First-principles data

Crystal & Case & Functional & Remark & Luminescence peak if a centre of charge +1 captures a hole radiatively [eV] \\
\hline
zinc-blende boron nitride & $\mathrm{Br_{N}}$ & r²SCAN with HSE06 band edges & an unsure finite-size correction; such peaks were too low in GaN & 3.32 \\